Simulation summary

When Si: the Si(001) surface with 1 As, 1 P, 1 Si and 2 H added, structure b76b90 is calculated with r2SCAN, the energy from the start is -0.96 eV.